First-principles data

At the HSE06 on r²SCAN geometries level, interstitial Ir in amorphous ZrSiO₄ (q = +1, cell-to-cell mean) (remark: not checked against measurements; a learned potential made the glass) shows an energy barrier to migrate 10 Å from the most stable site of 2.45 eV. At the HSE06 on r²SCAN geometries level, an extra Au atom in hydrogenated amorphous silicon nitride (SiN:H) with 20% H (charge +1, mean over cells) (remark: not checked against measurements; the glass is a bond-switching model; the guest binds to a flaw of the glass in some cells) shows an energy barrier to migrate 10 Å from the most stable site of 2.18 eV. According to DD-PBE0 on r²SCAN geometries, interstitial Rh in amorphous MgAl₂O₄ (q = 0, cell-to-cell mean) (remark: not checked against measurements; a learned potential made the glass; a lower path may be missing) has an energy barrier to migrate 10 Å from the most stable site of 2.20 eV. According to r²SCAN+rVV10 on r²SCAN geometries, an extra Ir atom in amorphous Y2O3 (charge +1, mean over cells) (remark: not checked against measurements; a learned potential made the glass; a lower path may be missing) has an energy barrier to migrate 10 Å from the most stable site of 3.95 eV. According to r2SCAN meta-GGA, interstitial Rh in amorphous Na₂Si₂O₅ (q = +1, cell-to-cell mean) (remark: not checked against measurements; a learned potential made the glass) has an energy barrier to migrate 10 Å from the most stable site of 2.50 eV. At the HSE06 on r²SCAN geometries level, an extra Al atom in hydrogenated amorphous silicon carbonitride (SiCN:H) with 21% H (charge 0, mean over cells) (remark: not checked against measurements; the glass is a bond-switching model; the guest binds to a flaw of the glass in some cells) shows an energy barrier to migrate 10 Å from the most stable site of 4.77 eV. At the r2SCAN meta-GGA level, an extra Rh atom in amorphous ZrSiO4 (charge 0, mean over cells) (remark: not checked against measurements; a learned potential made the glass) shows an energy barrier to migrate 10 Å from the most stable site of 1.40 eV. At the PBEsol on r²SCAN geometries level, an extra molybdenum atom in a low-density model of amorphous SiO₂ (q = 0, cell-to-cell mean) (remark: not checked against measurements; the glass is a bond-switching model; an electronic state is unsure) shows an energy barrier to migrate 10 Å from the most stable site of 1.79 eV. According to PBEsol on r²SCAN geometries, interstitial Ir in amorphous La₂Si₂O₇ (q = +1, cell-to-cell mean) (remark: not checked against measurements; a learned potential made the glass; a lower path may be missing) has an energy barrier to migrate 10 Å from the most stable site of 2.76 eV. According to r2SCAN meta-GGA, a single Sb impurity in phosphosilicate glass at 1 P : 8 Si (q = 0, cell-to-cell mean) (remark: not checked against measurements; the glass is a bond-switching model; a lower path may be missing) has an energy barrier to migrate 10 Å from the most stable site of 2.05 eV. According to r2SCAN meta-GGA, interstitial Ag in amorphous TiO₂ (q = +1, cell-to-cell mean) (remark: not checked against measurements; a learned potential made the glass; a lower path may be missing) has an energy barrier to migrate 10 Å from the most stable site of 1.70 eV. According to HSE06 on r²SCAN geometries, interstitial Rh in OH-containing a-SiO₂ at one OH group per six Si (q = +1, cell-to-cell mean) (remark: not checked against measurements; the glass is a bond-switching model) has an energy barrier to migrate 10 Å from the most stable site of 0.80 eV.